We ran r2SCAN+rVV10 on Fe(OH)Cl (space group Pc) and found that its formation energy is -1.17 eV per atom. When spinel Lu₂MnS₄ is calculated with r²SCAN, the largest atomic moment is 4.28 μB, the magnetisation is 0.00 T and the lead of parallel spins over the best other order is -5 meV per magnetic atom.